Calculated properties

When a (110)-oriented surface of PtGe2 (space group Pnnm, no. 58) (12.7 Å film) is calculated with RPBE, the density of states within about 0.2 eV of the Fermi level is 0.343 states/eV per atom.
When a (11-20) film of NiAl (about 8 Å thick ({110} on the underlying cubic axes), with In for the outermost Al) is calculated with r²SCAN, the density of states within about 0.2 eV of the Fermi level is 0.682 states/eV per atom.
We ran PBEsol on a (11-20)-oriented surface of CuCo (space group P-6m2, no. 187) (8.6 Å film) and found that its density of states within about 0.2 eV of the Fermi level is 1.088 states/eV per atom, its spin polarisation near the Fermi level is -67.03 % and its largest spin moment on one atom is 1.792 μB.
When a (10-10)-oriented surface of NiFe2 (space group P-3m1, no. 164) (14.0 Å film) is calculated with PBE, the density of states within about 0.2 eV of the Fermi level is 1.093 states/eV per atom, the spin polarisation near the Fermi level is -65.85 % and the largest spin moment on one atom is 2.827 μB.